Formula & Space group & Theory & Remark & Result \\
\hline
Ho5Tl2Sb2 & Cmce & DFT-r2SCAN & - & intermediate-to-maximum principal plasma frequency ratio 0.91; solar absorptivity of a planar surface 53 %; T_vis (daylight, 10 nm thick film) 38 %; quasi-static Q_LSPR (−ε1/ε2) at 633 nm 0.00; reflectance (633 nm) 40 %; difference in reflectivity between polarization directions at a wavelength of 633 nm 1 points \\
CaZnGe & P63/mmc & DFT-r2SCAN & only rough, in a semimetal & intermediate-to-maximum principal plasma frequency ratio 1 \\
BaAu2Sn2 & P4/nmm & DFT-r2SCAN & - & intermediate-to-maximum principal plasma frequency ratio 1; solar absorptivity of a planar surface 39 %; T_vis (daylight, 10 nm thick film) 34 %; quasi-static Q_LSPR (−ε1/ε2) at 633 nm 0.33; reflectance (633 nm) 55 %; difference in reflectivity between polarization directions at a wavelength of 633 nm 14 points \\
B20 CoSi & - & DFT-r2SCAN & only rough, in a semimetal & intermediate-to-maximum principal plasma frequency ratio 1 \\
tetragonal Mo5Si3 & I4/mcm & DFT-r2SCAN & - & intermediate-to-maximum principal plasma frequency ratio 1; solar absorptivity of a planar surface 38 %; T_vis (daylight, 10 nm thick film) 19 %; quasi-static Q_LSPR (−ε1/ε2) at 250 nm 0.0384; reflectance (250 nm) 46 %; difference in reflectivity between polarization directions at a wavelength of 250 nm 7 points \\
Zr5CuBi3 & P63/mcm & DFT-r2SCAN & - & intermediate-to-maximum principal plasma frequency ratio 0.54; solar absorptivity of a planar surface 47 %; T_vis (daylight, 200 nm thick film) 0.00 %; quasi-static Q_LSPR (−ε1/ε2) at 555 nm 0.00; reflectance (555 nm) 51 %; difference in reflectivity between polarization directions at a wavelength of 555 nm 7 points \\
CaScBi & I4/mmm & DFT-r2SCAN & - & intermediate-to-maximum principal plasma frequency ratio 1; solar absorptivity of a planar surface 64 %; T_vis (daylight, 10 nm thick film) 42 %; quasi-static Q_LSPR (−ε1/ε2) at 633 nm 0.00; reflectance (633 nm) 30 %; difference in reflectivity between polarization directions at a wavelength of 633 nm 1 points \\
Ti4Cd2O & C2/m & DFT-r2SCAN & - & intermediate-to-maximum principal plasma frequency ratio 0.91; solar absorptivity of a planar surface 45 %; T_vis (daylight, 200 nm thick film) 0.00 %; quasi-static Q_LSPR (−ε1/ε2) at 555 nm 0.02; reflectance (555 nm) 52 %; difference in reflectivity between polarization directions at a wavelength of 555 nm 4 points \\
La4Zn2O & Fd-3m & DFT-r2SCAN & - & intermediate-to-maximum principal plasma frequency ratio 1; solar absorptivity of a planar surface 36 %; T_vis (daylight, 200 nm thick film) 0.00 %; quasi-static Q_LSPR (−ε1/ε2) at 555 nm 0.63; reflectance (555 nm) 64 %; difference in reflectivity between polarization directions at a wavelength of 555 nm 0 points \\
Fe3Co4Si & R-3m & DFT-r2SCAN & - & intermediate-to-maximum principal plasma frequency ratio 1; solar absorptivity of a planar surface 41 %; T_vis (daylight, 200 nm thick film) 0.00 %; quasi-static Q_LSPR (−ε1/ε2) at 555 nm 0.00; reflectance (555 nm) 53 %; difference in reflectivity between polarization directions at a wavelength of 555 nm 4 points \\
SrCoGa4 & Pmma & DFT-r2SCAN & - & intermediate-to-maximum principal plasma frequency ratio 0.90; solar absorptivity of a planar surface 44 %; T_vis (daylight, 200 nm thick film) 0.00 %; quasi-static Q_LSPR (−ε1/ε2) at 555 nm 0.00; reflectance (555 nm) 56 %; difference in reflectivity between polarization directions at a wavelength of 555 nm 10 points \\
Y4GaTe3 & P2/c & r2SCAN+rVV10 & - & intermediate-to-maximum principal plasma frequency ratio 0.95; solar absorptivity of a planar surface 62 %; T_vis (daylight, 10 nm thick film) 46 %; quasi-static Q_LSPR (−ε1/ε2) at 633 nm 0.00; reflectance (633 nm) 36 %; difference in reflectivity between polarization directions at a wavelength of 633 nm 6 points \\
NbWB2 & Amm2 & DFT-r2SCAN & - & intermediate-to-maximum principal plasma frequency ratio 0.97; solar absorptivity of a planar surface 39 %; T_vis (daylight, 10 nm thick film) 25 %; quasi-static Q_LSPR (−ε1/ε2) at 633 nm 0.06; reflectance (633 nm) 54 %; difference in reflectivity between polarization directions at a wavelength of 633 nm 14 points \\
Cu2MnAl Heusler alloy & Fm-3m & DFT-r2SCAN & - & intermediate-to-maximum principal plasma frequency ratio 1; solar absorptivity of a planar surface 35 %; T_vis (daylight, 200 nm thick film) 0.00 %; quasi-static Q_LSPR (−ε1/ε2) at 555 nm 0.66; reflectance (555 nm) 50 %; difference in reflectivity between polarization directions at a wavelength of 555 nm 0 points \\
YTh3 & C2/m & r2SCAN+rVV10 & - & intermediate-to-maximum principal plasma frequency ratio 0.91; solar absorptivity of a planar surface 25 %; T_vis (daylight, 10 nm thick film) 11 %; quasi-static Q_LSPR (−ε1/ε2) at 633 nm 0.50; reflectance (633 nm) 72 %; difference in reflectivity between polarization directions at a wavelength of 633 nm 1 points \\
LiMn2Ni9 & P4/mmm & DFT-r2SCAN & - & intermediate-to-maximum principal plasma frequency ratio 1; solar absorptivity of a planar surface 34 %; T_vis (daylight, 200 nm thick film) 0.00 %; quasi-static Q_LSPR (−ε1/ε2) at 555 nm 0.30; reflectance (555 nm) 61 %; difference in reflectivity between polarization directions at a wavelength of 555 nm 4 points \\
HoRh3Ge7 & R-3c & DFT-r2SCAN & - & intermediate-to-maximum principal plasma frequency ratio 1; solar absorptivity of a planar surface 46 %; T_vis (daylight, 10 nm thick film) 17 %; quasi-static Q_LSPR (−ε1/ε2) at 633 nm 0.00; reflectance (633 nm) 53 %; difference in reflectivity between polarization directions at a wavelength of 633 nm 1 points \\
Mo3S3Br & R-3 & DFT-r2SCAN & - & intermediate-to-maximum principal plasma frequency ratio 1; solar absorptivity of a planar surface 62 %; T_vis (daylight, 200 nm thick film) 0.00 %; quasi-static Q_LSPR (−ε1/ε2) at 555 nm 0.00; reflectance (555 nm) 39 %; difference in reflectivity between polarization directions at a wavelength of 555 nm 1 points \\
NbCuGe & Pnma & DFT-r2SCAN & - & intermediate-to-maximum principal plasma frequency ratio 0.90; solar absorptivity of a planar surface 46 %; T_vis (daylight, 10 nm thick film) 22 %; quasi-static Q_LSPR (−ε1/ε2) at 633 nm 0.00; reflectance (633 nm) 51 %; difference in reflectivity between polarization directions at a wavelength of 633 nm 3 points \\
TaNb4C4 & I4/m & r2SCAN+rVV10 & - & intermediate-to-maximum principal plasma frequency ratio 0.89; solar absorptivity of a planar surface 42 %; T_vis (daylight, 10 nm thick film) 21 %; quasi-static Q_LSPR (−ε1/ε2) at 633 nm 0.00; reflectance (633 nm) 57 %; difference in reflectivity between polarization directions at a wavelength of 633 nm 2 points \\
Ti3P-type Nb3Si & P42/n & DFT-r2SCAN & - & intermediate-to-maximum principal plasma frequency ratio 0.97; solar absorptivity of a planar surface 39 %; T_vis (daylight, 10 nm thick film) 18.1 %; quasi-static Q_LSPR (−ε1/ε2) at 555 nm 0.01; reflectance (555 nm) 56 %; difference in reflectivity between polarization directions at a wavelength of 555 nm 3 points \\
YTaGe & P4/nmm & r2SCAN+rVV10 & - & intermediate-to-maximum principal plasma frequency ratio 1; solar absorptivity of a planar surface 51 %; T_vis (daylight, 10 nm thick film) 26 %; quasi-static Q_LSPR (−ε1/ε2) at 633 nm 0.00; reflectance (633 nm) 49 %; difference in reflectivity between polarization directions at a wavelength of 633 nm 1 points \\
Hf3SnN & Cmcm & DFT-r2SCAN & - & intermediate-to-maximum principal plasma frequency ratio 0.58; solar absorptivity of a planar surface 46 %; T_vis (daylight, 200 nm thick film) 0.00 %; quasi-static Q_LSPR (−ε1/ε2) at 555 nm 0.00; reflectance (555 nm) 49 %; difference in reflectivity between polarization directions at a wavelength of 555 nm 2 points \\
ZrV2Te4 & C2/m & r2SCAN+rVV10 & only rough, in a semimetal & intermediate-to-maximum principal plasma frequency ratio 0.90 \\